DFT results

tetragonal NaMgPb (space group P4/nmm, no. 129)
functional: r²SCAN
net magnetization: 0.00 μB/atom